First-principles data

PBEsol predicts that an atomically thin sheet of ordered InSe0.5S0.5 has a lowest optical phonon at the zone centre (negative if imaginary) of 39.53 cm⁻¹. PBE gives intermetallic MnFe2Pt (Pmm2, orthorhombic) (+3% biaxial strain in the (100) plane, other dimensions held) a density of states within about 0.2 eV of the Fermi level of 0.776 states/eV per atom, a spin polarisation near the Fermi level of -43.93 % and a largest spin moment on one atom of 3.519 μB. MS2 predicts that chalcopyrite GaAgS2 (I-42d, tetragonal) (-1% biaxial strain in the (001) plane) has a calculated smallest direct gap of 1.217 eV. In experiments on unstrained GaAgS2 (chalcopyrite, I-42d), the band gap is 2.55 eV. PBEsol predicts that SnSi5C6 (P3m1, trigonal) (-3% uniaxial strain along [0001]) has a calculated smallest direct gap of 2.272 eV. rev-vdW-DF2 predicts that TiNbSSe3 (P3m1, trigonal) (at 3 GPa) has a lattice constant a of 3.413 Å, a lattice constant c of 11.66 Å, a density of 5.781 g/cm³, a mean distance to the nearest neighbour of 2.520 Å and a mean distance from the Nb site to its 6 nearest neighbours of 2.593 Å. PBEsol predicts that CoNiB2 (cobalt nickel boride) (P21/m, monoclinic) (-1.6% uniaxial strain along [001]) has a lattice constant a of 3.892 Å, a lattice constant b of 3.003 Å, a lattice constant c of 5.523 Å, a density of 7.549 g/cm³, a mean distance to the nearest neighbour of 1.937 Å and a shortest distance from Ni to its first shell of neighbours of 2.072 Å. PBE gives hexagonal Nb5Si3 a calculated band gap of 0.00 eV. Experiment gives Nb5Si3 (I4/mcm) a band gap of 0 eV (metallic, no gap). PBEsol predicts that MgSiO3 (Cm, monoclinic) (+1.5% biaxial strain in the (100) plane, other dimensions held) has an energy relative to the unstrained cell of 4.376 meV/atom and a mean in-plane stress, positive in tension of 4.994 GPa. AM05 predicts that AlSc3O6 (aluminum scandium oxide) (R3, rhombohedral) (+1.5% uniaxial strain along [0001]) has a calculated smallest direct gap of 4.348 eV. PET-OMat-S (machine-learned potential) predicts that ScIn3C3 (scandium indium carbide) (P63/mmc, hexagonal) has a volume of 15.8 Å³/atom. CHGNet 0.3.0 (machine-learned potential) gives intermetallic Ba3Au2 (R-3, rhombohedral) (-2% biaxial strain in the (0001) plane) a volume of 38.7 Å³/atom. PET-MAD-S 1.6 (machine-learned potential) predicts that Ga3P2As (Imm2, orthorhombic) has a formation energy of -0.49 eV/atom. revPBE predicts that intermetallic MoRe3 (P63/mmc, hexagonal) has a density of states within about 0.2 eV of the Fermi level of 1.046 states/eV per atom. r²SCAN+rVV10 predicts that SnReS4 (tin rhenium sulfide) (P2/m, monoclinic) (at 2 GPa) has a longest distance from Sn to its first shell of neighbours of 2.581 Å and a change in volume of -4.514 %. PBE gives AlSc2In2N5 (R3m) a hole mass (harmonic mean over directions) of 0.694 m_e. optB88-vdW predicts that Hf2Ta3MoC6 (hafnium tantalum molybdenum carbide) (Cm, monoclinic) has a density of states within about 0.4 eV of the Fermi level of 0.322 states/eV per atom.